| Compound | Symmetry | Functional | Result |
|---|---|---|---|
| Sc2MnNi9 | P4/mmm | DFT-r2SCAN | volume scaling exponent of the magnetic moment 0.91; bulk modulus B 166 GPa |
| tetragonal GaAu2La2 | P4/mbm, No. 127 | DFT-r2SCAN | Fermi-level density of states g(EF) in the presence of SOC 0.60 per eV per atom |